Simulation summary

| compound | space group | theory | remark | formation energy referenced to the Amm2 phases of Ti$_{2}$Co$_{3}$GeSi$_{3}$ and Hf$_{2}$Co$_{3}$GeSi$_{3}$ [meV atom⁻¹] |
|---|---|---|---|---|
| monoclinic HfTiCo3GeSi3 | Pm | rSCAN | doubtful: it includes the strain energy of another functional's geometry | -0.768 |